DFT results

Ba2Bi2Se5 (space group P-3m1), neutral antisite Bi on the Se sublattice (next to 6 Ba), 36-atom simulation cell
functional: r²SCAN+D3(BJ)
total magnetic moment per cell: 0.926 μB

wolframite-type ScTaO4 (space group P2/c), substitutional C on the O site (next to 2 Sc and 1 Ta), sublattice concentration 1/16
functional: GGA-PBEsol
total magnetic moment per cell: 2 μB
highest spin magnetic moment among all atomic sites: 0.999 μB

chalcopyrite ZnSiP2 (space group I-42d), Rh substituting for Si, 1 in 8
functional: r²SCAN
total magnetic moment per cell: 0.998 μB
highest spin magnetic moment among all atomic sites: 0.352 μB

langasite-type Ca3Al3Si2NbO14, substitutional Ge on the Al site, sublattice concentration 1/6
functional: GGA-PBEsol
total magnetic moment per cell: 1 μB
highest spin magnetic moment among all atomic sites: 0.174 μB

SrZnF4 (space group C2/c), substitutional K on the Sr site, sublattice concentration 1/4
functional: RS-DDH
total magnetic moment per cell: 1 μB
highest spin magnetic moment among all atomic sites: 0.153 μB

NaSr3RuO6 (space group R-3c), substitutional Rh on the Ru site, sublattice concentration 1/4
functional: r²SCAN+D3(BJ)
remark: not the ground state; doubtful
total magnetic moment per cell: 7 μB
highest spin magnetic moment among all atomic sites: 1.768 μB

K2FeGeTe4 (space group I-42m), neutral K-site vacancy, 32-atom simulation cell
functional: GGA-PBEsol
remark: doubtful: the moment doesn't fit the electron count, so bands are partly filled on this k-mesh
total magnetic moment per cell: 16.03 μB
highest spin magnetic moment among all atomic sites: 3.233 μB

HfSHBr, substitutional Ta on the Hf site in a sheet, sublattice concentration 1/9
functional: DFT-LDA
total magnetic moment per cell: 1 μB
highest spin magnetic moment among all atomic sites: 0.464 μB

InGaP2 (space group P-4m2), Si substituting for Ga (site 3 of 3), 1 in 8
functional: HSE
remark: doubtful
total magnetic moment per cell: 0.000 μB
highest spin magnetic moment among all atomic sites: 0.000 μB

ordered Ga0.5Al0.5P0.625As0.375 (space group Pmm2), neutral antisite P on the Ga sublattice (site 2 of 4), 32-atom simulation cell
functional: rSCAN
remark: doubtful
total magnetic moment per cell: 0.193 μB
highest spin magnetic moment among all atomic sites: 0.023 μB

SrCuO6I (space group P312), neutral I interstitial, 27-atom simulation cell
functional: GGA-PBEsol
remark: doubtful: two programs disagree under PBEsol
total magnetic moment per cell: 3 μB
highest spin magnetic moment among all atomic sites: 0.606 μB

V2Pt9Au (space group P4/mmm), neutral Pt-site vacancy (site 1 of 4), 24-atom simulation cell
functional: r²SCAN
remark: doubtful
total magnetic moment per cell: 3.555 μB